Computed values

According to hybrid DFT (HSE06), Pb$_4$SnSe$_3$Te$_2$ [I4mm] ((001) in-plane biaxial strain of -2%) has a lattice constant a of 4.363 Å, a lattice constant c of 31.93 Å, a density of 7.865 g/cm³, a mean distance to the nearest neighbour of 2.975 Å, a shortest distance from Pb to its first shell of neighbours of 2.932 Å and a longest distance from Pb to its first shell of neighbours of 3.689 Å.
At the hybrid DFT (HSE06) level, intermetallic La2YMn4Sn4 [Immm] (remark: not the ground state) shows a net magnetic moment of 1.54 μB/atom.
At the hybrid DFT (HSE06) level, Ag$_3$LaGa$_2$O$_6$ [C2/m] shows a calculated band gap of 2.25 eV.
At the hybrid DFT (HSE06) level, CoPd5C2 [C2] shows a calculated band gap of 0.00 eV.
According to rVV10, C10H2CuF12O4 [P-1] has a calculated band gap of 1.06 eV.
According to MACE-MPA-0 (machine-learned potential), Mn$_8$N [Fm-3m] has a bulk modulus of 157 GPa.
According to DFT (r2SCAN), Rh$_2$Pt$_5$ [C2/m] (uniaxial strain ε = +2% along [100]) has a lattice constant a of 8.902 Å, a lattice constant b of 3.868 Å, a lattice constant c of 6.150 Å, a density of 18.73 g/cm³, a mean distance to the nearest neighbour of 2.727 Å and a shortest distance from Pt to its first shell of neighbours of 2.720 Å.
At the PET-OMat-S (machine-learned potential) level, Y$_4$Zn$_3$Ga [R-3m] shows a lowest optical phonon at the zone centre (negative if imaginary) of 80.21 cm⁻¹.
At the PBE+U level, Ca3YCr4O12 [Pm] shows a volume of 11.0 Å³/atom.
According to hybrid DFT (HSE06), SrCaO2 [R-3m] (+1% biaxial strain in the (0001) plane) has a strain normal to the (0001) plane of -0.557 %.
At the hybrid DFT (HSE06) level, Li$_2$TlAsS$_4$ [I-42m] ((100) in-plane biaxial strain of +1.5%) shows a volume of 23.2 Å³/atom.
At the MS-PBEl level, MgCu$_5$S$_5$Se [P3m1] shows a volume of 18.8 Å³/atom.
At the EAM (force field) level, Ni$_5$Ag$_3$ [Fmmm] shows a volume of 13.8 Å³/atom.
At the PBEsol+DMFT level, IrMn [P4/mmm] shows a largest lasting moment of a d shell in the paramagnet of 1.763 μB, a largest instantaneous moment of a d shell of 2.630 μB and a mass enhancement of the quasiparticles of 3.427.
At the DFT (r2SCAN) level, TaMnNiRh [I-4m2] (uniaxial strain ε = +1.5% along [001]) shows a density of states within about 0.4 eV of the Fermi level of 0.716 states/eV per atom and a largest spin moment on one atom of 3.193 μB.
According to hybrid DFT (HSE06), KClF$_6$ [R-3m] ((11-20) in-plane biaxial strain of +1.6%) has a volume of 16.1 Å³/atom.